First-principles data

CrTi2VO5N in P1, #1
functional: r2SCAN
average volume per atom: 10 A^3/atom

Ba2In3GaP4 in P3m1, #156
functional: r2SCAN+rVV10
average volume per atom: 27 A^3/atom

BaCd4Al2 in I4/mmm, #139
functional: r2SCAN
average volume per atom: 24 A^3/atom

YIn11N12 in Cm, #8
functional: r2SCAN+rVV10
average volume per atom: 16 A^3/atom

ZrNb4 in C2/m, #12
functional: r2SCAN
average volume per atom: 19 A^3/atom

Ag2CdSiSeS3 in Cm, #8
functional: HSE06
average volume per atom: 23 A^3/atom

Al2WN3 in P3m1, #156
functional: r2SCAN
average volume per atom: 10 A^3/atom

LiGaSi2As4 in I-4, #82
functional: r2SCANh
average volume per atom: 21 A^3/atom